DFT results

formula & symmetry & theory & result \\
\hline
monazite-type PuPO$_{4}$ & - & r2SCAN+U & number of 6d electrons per plutonium atom in filled states 1.1; mean energy of the filled plutonium 6d states measured from the valence band edge -5.65 eV; number of 5f electrons per plutonium atom in filled states 5.2; mean energy of the filled plutonium 5f states measured from the valence band edge -0.66 eV; number of 3p electrons per phosphorus atom in filled states 1.0; mean energy of the filled phosphorus 3p states measured from the valence band edge -7.23 eV \\
Sc$_{3}$BiTe$_{2}$ & I4/mmm, #139 & r2SCAN+rVV10 & number of 6s electrons per bismuth atom in filled states 1.7; DOS-weighted average of E − E$_{F}$ over occupied Bi 6s states -11.65 eV; number of 6p electrons per bismuth atom in filled states 4.0; DOS-weighted average of E − E$_{F}$ over occupied Bi 6p states -3.08 eV; number of 3d electrons per scandium atom in filled states 1.9; DOS-weighted average of E − E$_{F}$ over occupied Sc 3d states -2.76 eV \\
Cd$_{3}$GeBr$_{8}$ & R$\bar{3}$m, #166 & r2SCAN+rVV10 & number of 4d electrons per cadmium atom in filled states 10; mean energy of the filled cadmium 4d states measured from the valence band edge -7.88 eV; number of 4s electrons per germanium atom in filled states 2.0; mean energy of the filled germanium 4s states measured from the valence band edge -6.02 eV; number of 4p electrons per germanium atom in filled states 1.7; number of 4p electrons per bromine atom in filled states 5.5 \\
MnCaSbO$_{6}$ & P$\bar{3}$1c, #163 & r2SCAN+U & number of 3d electrons per manganese atom in filled states 4.7; DOS-weighted average of E − E$_{F}$ over occupied Mn 3d states -3.70 eV; number of 5s electrons per antimony atom in filled states 0.7; DOS-weighted average of E − E$_{F}$ over occupied Sb 5s states -7.44 eV; number of 5p electrons per antimony atom in filled states 1.0; DOS-weighted average of E − E$_{F}$ over occupied Sb 5p states -4.25 eV \\